r2SCAN ΔSCF predicts that a native N interstitial adjacent to a native N interstitial in wurtzite AlN (space group P6$_{3}$mc) (charge -2, atom: N with 4 Al at 1.81 to 2.15 Å, 2.4 Å from the defect) (remark: such values missed their lab check) has a core-level N 1s binding-energy shift (relative to the perfect crystal) of -1.81 eV, an initial-state part of the N 1s shift (relative to the perfect crystal) of -1.67 eV and a final-state (screening) part of the N 1s shift (relative to the perfect crystal) of -0.14 eV. r2SCAN + a Boltzmann size-effect model predicts that Al$_{3}$Ir (space group P6$_{3}$/mmc) ((10-10) top surface, current along [-12-10], single crystal with fully diffuse surfaces) (remark: not checked against measurements; its bulk resistivity comes from a calculation that missed its lab check; the lattice has imaginary phonons at 295 K in one or more functionals) has a square-wire resistivity at 295 K (5 nm wide) of 113 μΩ cm, a square-wire resistivity at 295 K (10 nm wide) of 70.5 μΩ cm and a square-wire resistivity at 295 K (20 nm wide) of 47.3 μΩ cm. RPBE//rev-vdW-DF2 predicts that the reaction CH3CH* → CH3C* + H* on Si-terminated CoSi2(111) has an activation barrier from the adsorbed reactant of 1.35 eV. DFT (r2SCAN) gives an O atom (bonded to 3 Ga; 2.87 Å from the defect) at an O vacancy (charge +2; the missing O was bonded to 1 In and 2 Ga; nearest metals In at 2.3 Å, Ga at 2.5 Å, Zn at 2.9 Å, Ga at 3.1 Å and Ga at 3.5 Å) in a-InGaZnO$_{4}$ (low density, 5.53 g/cc) (remark: such values missed their lab check; a learned potential made the glass) a quadrupole coupling C_Q of ¹⁷O of 4.59 MHz and a field-gradient asymmetry η of 0.30. DFT (r2SCAN) gives a Ga atom (bonded to 4 O; to 5 O without the defect; 2.51 Å from the defect) at interstitial H (charge -1; as a hydroxyl; nearest metals Ga at 2.5 Å, In at 2.6 Å, Ga at 2.7 Å, In at 2.7 Å and In at 3.5 Å) in amorphous In-Ga-O with In:Ga = 1:2 (remark: not checked against measurements; a learned potential made the glass; metals trap two of the electrons, and in HSE06 such forms are almost never as stable as charge +1; includes a lasting rearrangement of the glass; without the cell's charged background, about 0.2 eV higher per unit of positive charge; with the core hole its sign may differ) an initial-state Ga 1s binding-energy shift (relative to its element's mean in the defect-free film) of -0.11 eV and an initial-state Ga 1s binding-energy shift (relative to the same atom without the defect) of 0.11 eV. PBE0-D3(BJ) gives the gas-phase reaction TeMe(NEtMe) → TeMe + NEtMe a Te-N distance to the leaving ligand in the reactant of 2.025 Å, a total Wiberg-Mayer bond order to the leaving ligand of 0.90, a relaxed force constant of the bond that breaks of 240 N/m, a Bader charge on the leaving ligand in the reactant of -0.43 e and an electronic dissociation energy to unrelaxed fragments of 202 kJ/mol. rev-vdW-DF2 gives a 5-atom Ru cluster adsorbed on Si(111) whose top Si atoms each carry one CH$_{3}$ (lowest form found, unreacted with the surface) (remark: the same calculation in r2SCAN+rVV10 missed its lab check) an energy per atom relative to the bulk metal of 3.34 eV and a binding energy per atom against free atoms (positive if bound) of 3.82 eV. harmonic transition-state theory on r2SCAN+rVV10//rev-vdW-DF2 gives the reaction Al(N(CH3)2)2(iPr-amd)* → Al(N(CH3)2)2* + iPr-amd* on Al/Ni-terminated NiAl(110) (iPr-amd: N,N'-diisopropylacetamidinate) (remark: the same calculation in rev-vdW-DF2 missed its lab check on barriers; the barrier may be too low, as DFT didn't follow the whole path) a log10 of the forward rate constant in s⁻¹ (200 °C) of 5.7, a log10 of the forward rate constant in s⁻¹ (300 °C) of 6.8, a log10 of the forward rate constant in s⁻¹ (400 °C) of 7.6, a log10 of the backward rate constant in s⁻¹ (300 °C, per site at unit coverages) of 4.4 and a log10 of the reaction probability per collision from the gas (300 °C) of 0.0.